First-principles data

[detailed balance with unit sticking on rev-vdW-DF2] CH3CCH surface species on an Al3Ta(110) slab with aluminum termination (remark: this method missed its lab check on binding energies): log10 of the thermal desorption rate constant k_des in s⁻¹ at 200 °C = 0.0, log10 of the thermal desorption rate constant k_des in s⁻¹ at 300 °C = 3.0, log10 of the thermal desorption rate constant k_des in s⁻¹ at 400 °C = 5.1